DFT results

monoclinic ZrO2, Sn incorporated on the Zr sublattice, charge -1, spin 1/2, about C1 symmetry, nucleus: O with 2 Zr at 2.01 to 2.12 Å and 1 Sn at 2.07 Å, 2.07 Å from the atom with the most spin by DD-PBE0 on HSE06 geometries (remark: this charge is never the stable one) -> isotropic ¹⁷O hyperfine coupling a -62.7 MHz, axial ¹⁷O hyperfine coupling b (A∥ = a + 2b) -9.34 MHz, quadrupole coupling eQVzz/h of ¹⁷O -2.10 MHz, net spin on the atom (in its Voronoi cell) 0.062 electrons
beta-Ga2O3 [C2/m], Se on O's site, charge +3, spin 1/2, on the O site with 3 Ga at a mean 1.91 Å, about C1 symmetry, nucleus: O with 1 Se at 1.78 Å and 2 Ga at 1.96 to 2.21 Å, 1.78 Å from the atom with the most spin by PBEsol on HSE06 geometries (remark: this charge is never the stable one) -> isotropic ¹⁷O hyperfine coupling a -6.46 MHz, axial ¹⁷O hyperfine coupling b (A∥ = a + 2b) -15.2 MHz, quadrupole coupling eQVzz/h of ¹⁷O -8.79 MHz, net spin on the atom (in its Voronoi cell) 0.086 electrons
monoclinic HfO2, Sn–N complex (Sn_Hf–N_i), charge +2, spin 1/2, about C1 symmetry, nucleus: O with 4 Hf at 2.08 to 2.25 Å, 2.41 Å from the atom with the most spin by hybrid DFT (HSE06) -> isotropic ¹⁷O hyperfine coupling a -11.8 MHz, axial ¹⁷O hyperfine coupling b (A∥ = a + 2b) -3.38 MHz, quadrupole coupling eQVzz/h of ¹⁷O -1.16 MHz, field-gradient asymmetry η 0.55, net spin on the atom (in its Voronoi cell) 0.018 electrons, net s spin on the atom (in its PAW sphere) 0.001 electrons
α-Al2O3, Ni incorporated on the Al sublattice, charge 0, spin 1/2, about C1 symmetry, nucleus: O with 3 Al at 1.84 to 1.96 Å and 1 Ni at 2.01 Å, 2.01 Å from the atom with the most spin by PBEsol on HSE06 geometries -> isotropic ¹⁷O hyperfine coupling a -42.5 MHz, axial ¹⁷O hyperfine coupling b (A∥ = a + 2b) -15.3 MHz, quadrupole coupling eQVzz/h of ¹⁷O 2.62 MHz, net spin on the atom (in its Voronoi cell) 0.088 electrons
cubic Y2O3, N–Si complex (N_O–Si_Y), charge +3, spin 1/2, on the Y site with 6 O at a mean 2.28 Å, about C1 symmetry, nucleus: O with 1 Si at 1.66 Å and 3 Y at 2.35 to 2.59 Å, 2.61 Å from the atom with the most spin by PBEsol on HSE06 geometries -> isotropic ¹⁷O hyperfine coupling a -4.32 MHz, axial ¹⁷O hyperfine coupling b (A∥ = a + 2b) -3.77 MHz, quadrupole coupling eQVzz/h of ¹⁷O -2.87 MHz, net spin on the atom (in its Voronoi cell) 0.023 electrons
rocksalt MgO, Ga–Li complex (Ga_Mg–Li_Mg), charge -1, spin 1/2, about C2v symmetry, nucleus: O with 5 Mg at 2.05 to 2.12 Å and 1 Ga at 2.18 Å, 2.18 Å from the atom with the most spin, mean of 2 alike by PBEsol on HSE06 geometries (remark: this charge is never the stable one) -> isotropic ¹⁷O hyperfine coupling a -109 MHz, axial ¹⁷O hyperfine coupling b (A∥ = a + 2b) -9.08 MHz, quadrupole coupling eQVzz/h of ¹⁷O -1.41 MHz, net spin on the atom (in its Voronoi cell) 0.069 electrons
quartz-type GeO2, Hf–vacancy complex (Hf_Ge–V_O), charge +1, spin 1/2, about C1 symmetry, nucleus: O with 2 Ge at 1.73 to 1.77 Å, 1.77 Å from the atom with the most spin by PBEsol on HSE06 geometries (remark: this charge is never the stable one) -> isotropic ¹⁷O hyperfine coupling a -105 MHz, axial ¹⁷O hyperfine coupling b (A∥ = a + 2b) -12.1 MHz, quadrupole coupling eQVzz/h of ¹⁷O -7.81 MHz, net spin on the atom (in its Voronoi cell) 0.085 electrons
ordered Hf0.5Zr0.5O2 [Pc], C–Ta complex (C_O–Ta_Hf), polar orthorhombic phase, Hf and Zr in alternate (001) planes, charge 0, spin 1/2, on the O site with 2 Hf and 1 Zr at a mean 2.11 Å, about C1 symmetry, nucleus: O with 1 Hf at 2.13 Å, 2 Zr at 2.15 to 2.28 Å and 1 Ta at 2.21 Å, 2.73 Å from the atom with the most spin by hybrid DFT (HSE06) (remark: this charge is never the stable one) -> isotropic ¹⁷O hyperfine coupling a -22.7 MHz, axial ¹⁷O hyperfine coupling b (A∥ = a + 2b) -6.31 MHz, quadrupole coupling eQVzz/h of ¹⁷O -2.22 MHz, field-gradient asymmetry η 0.23, net spin on the atom (in its Voronoi cell) 0.044 electrons, net s spin on the atom (in its PAW sphere) 0.003 electrons
alpha-quartz SiO2 [P3221], Os incorporated on the Si sublattice, charge -1, spin 3/2, about C2 symmetry, nucleus: O with 1 Si at 1.60 Å and 1 Os at 1.94 Å, 1.94 Å from the atom with the most spin, mean of 2 alike by r²SCAN on HSE06 geometries (remark: in a test radical the isotropic part was over 25% off the all-electron value) -> isotropic ¹⁷O hyperfine coupling a -5.06 MHz, axial ¹⁷O hyperfine coupling b (A∥ = a + 2b) 4.69 MHz
rutile TiO2, vanadium incorporated on the Ti sublattice, charge 0, spin 1/2, about C2v symmetry, nucleus: O with 3 Ti at 1.91 to 2.02 Å, 4.62 Å from the atom with the most spin, mean of 4 alike by PBEsol on HSE06 geometries (remark: its structure isn't quite that of the measured centre) -> isotropic ¹⁷O hyperfine coupling a -0.06 MHz, axial ¹⁷O hyperfine coupling b (A∥ = a + 2b) -0.23 MHz, quadrupole coupling eQVzz/h of ¹⁷O 0.98 MHz, net spin on the atom (in its Voronoi cell) 0.001 electrons